Simulation summary

HSE06 run on Ca2Mg4Zn, (0001)-oriented film, slab thickness of about 15 Å, indexed in the ordered cell, Mg atoms nearest the surface replaced with Cd finished: calculated VBM–CBM gap = 0.0 eV
TASK run on orthorhombic ZnHfO3 (No. 62) finished: calculated VBM–CBM gap = 4.8 eV
r2SCAN+SOC run on ScPtGa (Pnma) finished: calculated VBM–CBM gap = 0.0 eV
r2SCAN run on orthorhombic cesium peroxide (CsO) (No. 64) finished: calculated VBM–CBM gap = 2.3 eV